GGA-PBEsol run on WSi2, step along [1-11] on the (110) surface, C11b structure, unreconstructed, one layer high, from the vicinal (4 3 -1) surface with terraces 13.7 Å wide, lowest-energy edge termination in PBEsol at midway chemical potentials, whose least coordinated atom is Si with 5 neighbours, stoichiometric finished: decrease in step formation energy per step period upon structural relaxation = 92 meV, broken-bond count per step-edge repeat length (terrace contribution subtracted, neighbour cut-off 3.13 Å) = 4, period along the step edge = 4.52 Å, h_step = 2.27 Å
GGA-PBEsol run on molybdenum disilicide, step edge parallel to [1-10] between (110) terraces, C11b structure, unreconstructed single-layer step on the vicinal (3 3 -2) surface, 11.7 Å terraces, third-lowest-energy edge termination (PBEsol, midway chemical potentials), least-coordinated atom Mo with 5 neighbours, 1 Si atom per period short of bulk plus terraces finished: decrease in step formation energy per step period upon structural relaxation = 202 meV, broken-bond count per step-edge repeat length (terrace contribution subtracted, neighbour cut-off 3.13 Å) = 4, period along the step edge = 4.51 Å, h_step = 2.26 Å
GGA-PBEsol run on cubic platinum (space group Fm-3m), [11-2]-oriented open step edge on the (111) face, vicinal model: unreconstructed (354), single-height steps, terrace width = 11.1 Å finished: decrease in step formation energy per step period upon structural relaxation = 486 meV, broken-bond count per step-edge repeat length (terrace contribution subtracted, neighbour cut-off 3.32 Å) = 4, period along the step edge = 4.80 Å, h_step = 2.26 Å